First-principles data

Within HSE06 on r2SCAN geometries, an O atom (bonded to 2 In and 2 Ga; to 2 In and 1 Ga without the defect; 2.82 Å from the defect) at an O vacancy holding two H (charge +2; as one H on metal and a hydroxyl; the missing O was bonded to 1 In, 1 Ga and 1 Zn; nearest metals Ga at 1.6 Å, Zn at 2.0 Å, Zn at 3.0 Å, In at 3.0 Å and In at 3.6 Å) in amorphous InGaZnO4 of low density (5.24 g/cm³) (remark: such values missed their lab check; a learned potential made the glass) is found to have a quadrupole coupling C_Q of ¹⁷O of 2.95 MHz.